Simulation summary

Formula	Space group	Case	Method	Result
Nb2 Pt1 Ta2	#8	+3.6% uniaxial strain along [010]	BEEF-vdW	density of states within about 0.2 eV of the Fermi energy 0.844 states/eV per atom; elastic strain energy 9.957 meV per atom; uniaxial stress σ (positive in tension) 4.973 GPa
Ca1 Ga6 Ni1	#123	on the lattice of CaAuGa6	HSE06	density of states within about 0.2 eV of the Fermi energy 0.298 states/eV per atom
Ga1 Li2	#63	-	HSE06	density of states within about 0.2 eV of the Fermi energy 0.195 states/eV per atom
Hf1 Ru2 Ti1	#225	-	mBEEF	density of states within about 0.2 eV of the Fermi energy 0.198 states/eV per atom
As1 La4 P1 Sb2	#10	-1% uniaxial strain along [001]	r2SCAN	density of states within about 0.2 eV of the Fermi energy 0.070 states/eV per atom; elastic strain energy 0.820 meV per atom; uniaxial stress σ (positive in tension) -0.816 GPa
Cu1 Si1 Sr1	#194	-	HSE03	density of states within about 0.2 eV of the Fermi energy 0.482 states/eV per atom
Al6 Ge2 Rh1	#189	-	LDA	density of states within about 0.2 eV of the Fermi energy 0.205 states/eV per atom
C3 Pb1 Si3 Sn1	#6	on the lattice of GeSi3C3Sn	LDA	density of states within about 0.2 eV of the Fermi energy 0.198 states/eV per atom
scandium monogermanide (ScGe)	#63	-	HSE06	density of states within about 0.2 eV of the Fermi energy 0.386 states/eV per atom; average Fermi velocity 5.913 10⁵ m/s
Al1 Ba2 Zn1	#123	-	r2SCAN	density of states within about 0.2 eV of the Fermi energy 0.759 states/eV per atom; average Fermi velocity 3.996 10⁵ m/s; Drude ħω_p (rms average over x, y and z) 3.501 eV; in-plane Drude plasma frequency 3.100 eV; ωp ∥ c 4.189 eV; ρ × λ (directional average) 21.34 10⁻¹⁶ Ω m²
Ge3 Sn1	#166	-	PBEsol	density of states within about 0.2 eV of the Fermi energy 0.058 states/eV per atom
B1 La1 Pt3	#221	-	WC	density of states within about 0.2 eV of the Fermi energy 0.760 states/eV per atom